Simulation summary

When Ti on Si's site in TiSi (space group Pnma) is calculated with DFT (PBEsol) (remark: it's magnetic in only some functionals), the μ_Ti of the defect atom (local, > 0 if aligned with the cell moment) is 0.00 μB.